[r2SCAN+rVV10] Sr2O(OH)2 [P-3m1]: E_hull = 47 meV/atom, cohesive energy per atom = 4.70 eV per atom, volumetric mass density = 3.75 g/cm^3
[r²SCAN] K₂Hg₃IrO₆ (potassium mercury iridium oxide) [C2/m, monoclinic]: 5d-projected local density of states at the Fermi level per eV per mercury atom = 0.011, 5d-projected local density of states at the Fermi level per eV per iridium atom = 0.37, 2p-projected local density of states at the Fermi level per eV per oxygen atom = 0.074
[r2SCAN+rVV10 shifted to the HSE06 gap] CsRbRu2S4 [Cm]: long-wavelength index of refraction = 3.12, optical permittivity ε_opt = 9.71, real refractive index (589 nm) = 2.87, long-wavelength birefringence = 1.242, birefringence at 589 nm = 1.632, direct absorption edge (α = 1 μm⁻¹) = 1.22 eV
[r²SCAN] Pb₃Zr₂TiO₉ (lead zirconium titanium oxide) [P3m1, trigonal]: electron density-of-states effective mass = 4.6 m_0, effective conduction band density of states (300 K) = 2.5e+20 cm^-3, spacing of the two lowest CBs = 0.00 eV, effective hole mass = 0.82 m_0, hole DOS mass mdh = 2.2 m_0, NV (300 K) = 8e+19 cm^-3
[HSE06] ZnSc2O4 [Fd-3m]: calculated Eg (direct) = 4.88 eV, calculated energy gap including spin-orbit interaction = 4.88 eV
[r2SCAN+U+rVV10] Co(NO₃)₂·2H₂O [P2₁/c, monoclinic]: total magnetic moment per atom = 0.00 μ_B/atom
[HSE06] Ba₂UO₂N₂ [I4/mmm, tetragonal]: calculated Eg (direct) = 1.92 eV, calculated energy gap including spin-orbit interaction = 1.66 eV, calculated spin-orbit-corrected direct band-gap energy = 1.66 eV
[r²SCAN] Hf2ZrIrCu2Al3 [Amm2]: C11 = 209 GPa, C12 = 117 GPa, C13 = 125 GPa, C22 = 236 GPa, C23 = 90.8 GPa, C33 = 236 GPa
[r²SCAN] intermetallic Ti₃Pd₄Cu₂ [C2/c, monoclinic]: average net Bader charge per Ti atom = 1.48 e, average net Bader charge per Pd atom = -0.88 e, average net Bader charge per Cu atom = -0.46 e
[r²SCAN] Mg₃RhIn₃Ge₂ (magnesium rhodium indium germanide) [P6̄2m, hexagonal]: reflection dip wavelength λ_dip = 540 nm, reflectance at the local minimum of the reflection spectrum = 57 %
[r2SCAN+rVV10] Rb₄TlI₅ (rubidium thallium iodide) [Immm, orthorhombic]: energy separation ΔE to the next valence band = 0.56 eV
[HSE06] V₃OF₁₁ [P1̄, triclinic]: largest sphere-integrated V moment magnitude = 0.75 μ_B
[r²SCAN] NbVW4Mo2 [P-4m2]: ε2 at 3 eV excluding the intraband (Drude) term = 21, ε2 at 5 eV excluding the intraband (Drude) term = 24
[r2SCAN+U] Ca₂LaMoO₆ (calcium lanthanum molybdenum oxide) [P2₁/c, monoclinic]: C46 = -3.1 GPa
[r²SCAN] intermetallic FeBe₄Al [F4̄3m, cubic]: mean Fe Bader volume = 18.0 Å3, mean Be Bader volume = 3.4 Å3, mean Al Bader volume = 6.5 Å3
[r²SCAN] NiPd2Sn4 [C2/m]: 3d orbital population per Ni atom (occupied states) = 8.9, band center ε_3d − EF of occupied Ni states = -1.98 eV, 4d orbital population per Pd atom (occupied states) = 9.3, band center ε_4d − EF of occupied Pd states = -3.55 eV, 5s orbital population per Sn atom (occupied states) = 1.5, band center ε_5s − EF of occupied Sn states = -7.26 eV
[r²SCAN] zircon-type ErPO₄: B/G ratio = 2.21, vl = 6.45 km/s, transverse speed of sound = 3.42 km/s, mean sound velocity vm = 3.83 km/s, Debye temperature θD = 503 K, minimum phonon thermal conductivity = 1.4 W m-1 K-1
[r²SCAN] Sc₂MnAlC (scandium manganese aluminum carbide) [P4/mmm, tetragonal]: 2p orbital population per C atom (occupied states) = 3.6, band center ε_2p − EF of occupied C states = -3.19 eV
[r²SCAN] intermetallic Y₂CoIrZn [Imm2, orthorhombic]: magnitude of ms(Co) with SOC = 1.24 μ_B
[r²SCAN] intermetallic Au₄Al [Cmmm, orthorhombic]: C11 = 161 GPa, C12 = 121 GPa, C13 = 96.7 GPa, C22 = 174 GPa, C23 = 117 GPa, C33 = 159 GPa
[r2SCAN+rVV10 shifted to the HSE06 gap] CsNaHfS₃ (cesium sodium hafnium sulfide) [Cmcm, orthorhombic]: n (E ∥ a, λ = 589 nm) = 2.15, refractive index nb at 589 nm = 2.17, refractive index for 589 nm light polarised parallel to the c-axis = 2.32
[r2SCAN+U] Sr₂FeSbO₆ [Fm3̄m, cubic]: minimum antimony–oxygen bond distance d_min = 1.97 Å, minimum iron–oxygen bond distance d_min = 2.00 Å, minimum strontium–oxygen bond distance d_min = 2.81 Å
[r²SCAN] intermetallic TaMoCo₆ [Pmm2, orthorhombic]: DOS at EF = 0.54 per eV per atom
[r2SCAN+rVV10] InCmCl₆ [C2, monoclinic]: 5s orbital population per In atom (occupied states) = 0.8, occupied In 5s band center relative to the valence band maximum = -6.15 eV, 5p orbital population per In atom (occupied states) = 1.4, Cm 6d PDOS per atom integrated over occupied states = 1.6, Cm 5f PDOS per atom integrated over occupied states = 7.1, centre of the filled Cm 5f band with respect to the valence band maximum = -1.33 eV
[HSE06] RbOCN [Ima2, orthorhombic]: calculated Eg (direct) = 6.24 eV, calculated energy gap including spin-orbit interaction = 6.16 eV
[r²SCAN] La2Ag2Al3 [C2/m]: 5d orbital population per La atom (occupied states) = 2.3, band center ε_5d − EF of occupied La states = -1.85 eV, 4f orbital population per La atom (occupied states) = 0.1, band center ε_4f − EF of occupied La states = -1.49 eV, 4d orbital population per Ag atom (occupied states) = 9.7, band center ε_4d − EF of occupied Ag states = -5.29 eV
[r²SCAN] TaFeP₂ (tantalum iron phosphide) [Pnma, orthorhombic]: magnitude of ms(Fe) with SOC = 2.00 μ_B, total spin moment (SOC included) = 1.89 μB per formula unit
[r²SCAN] intermetallic HfTi₃Pd₂ [P4mm, tetragonal]: CIE 1976 lightness = 82, CIELAB red-green coordinate a* = 3, b* = 1, CIELAB chroma = 3
[r²SCAN] intermetallic Ba₈In₂Ga [C2/m, monoclinic]: 4s orbital population per Ga atom (occupied states) = 1.7, band center ε_4s − EF of occupied Ga states = -5.40 eV, 4p orbital population per Ga atom (occupied states) = 3.4, band center ε_4p − EF of occupied Ga states = -0.83 eV
[r2SCAN+rVV10] Sr₃NbAs₃O [Pnma, orthorhombic]: mh* (∥ c) = 0.75 m_0, m*h,a = 0.81 m_0, hole eff. mass (b direction) = 3.4 m_0
[HSE06] C₁₅H₁₄N₂O₂ [P1̄, triclinic]: calculated Eg (direct) = 4.53 eV, calculated energy gap including spin-orbit interaction = 4.43 eV
[r2SCAN+rVV10] C₂₂H₃₂N₂O₁₁ [P1, triclinic]: shear modulus = 5.7 GPa, Young's modulus = 15.1 GPa, Poisson's coefficient ν = 0.32, volumetric mass density = 1.44 g/cm^3, bulk modulus (K) = 13.3 GPa, universal anisotropy = 1.3